With HSE06@PBE, we obtain for the monoclinic GaAlO3(100) surface (17.9 Å thin film) a VBM depth below vacuum of 8.4 eV.
Calculations on a substitutional Mo impurity in bcc Fe (1 out of 32) with PBEsol (remark: doubtful) yield a substitution energy of 0.1 eV.
Calculations on a neutral As vacancy (site 1 of 2) in Al4SbAs3 [P-42m] (under +1.5% of biaxial strain in the (001) plane, 64-atom cell) with HSE06 (remark: doubtful) yield a net spin magnetisation per cell of 1 Bohr magnetons.
Calculations on Cd substituting for Al in LuAlO3 [R3c] (25% Cd) with PBEsol yield a net spin magnetisation per cell of 0.998 Bohr magnetons and a maximum atom-resolved spin moment of 0.098 Bohr magnetons.